First-principles data

[r2SCAN] InGaZnO4 in a low-density amorphous state at 4.75 g/cm³, O atom (bonded to 2 In and 1 Zn; 3.29 Å from the defect) at an O vacancy holding two H (charge 0; as two H on metals; the missing O was bonded to 2 In, 1 Ga and 1 Zn; nearest metals Zn at 2.0 Å, Ga at 2.4 Å, In at 2.5 Å, In at 2.5 Å and Ga at 3.3 Å) (remark: such values missed their lab check; a learned potential made the glass): ¹⁷O QCC (C_Q) = 4.99 MHz, η_Q = 0.34